Simulation summary

| formula | case | theory | remark | mean optical permittivity |
|---|---|---|---|---|
| thulium-doped tetragonal Hf0.5Zr0.5O2 (space group P42/nmc) with Tm on 18.8% of its cation sites and compensating vacancies on 4.69% of its O sites | zero pressure, one Hf13Zr13Tm6O61 SQS | PBEsol | not checked against measurements; nearer to cubic than to tetragonal | 5.17 |
| polar orthorhombic (Pca21) Hf0.5Zr0.5O2 with La on 6.25% of the cation sites, Sc on 6.25% of the cation sites and compensating vacancies on 3.12% of the O sites | stress-free, one quasi-random Hf14Zr14La2Sc2O62 cell | r²SCAN | not checked against measurements; the polar phase is strongly distorted | 4.78 |